crystal; symmetry; functional; result
hexagonal NaCuTe; P63/mmc, no. 194; r2SCAN+rVV10; "density 5.10 g/cm³; cohesive energy 3.16 eV/atom"
Ca3CrS4; Cmce; r2SCAN+rVV10; "density 2.91 g/cm³; energy above competing phases 54 meV/atom; cohesive energy 4.87 eV/atom"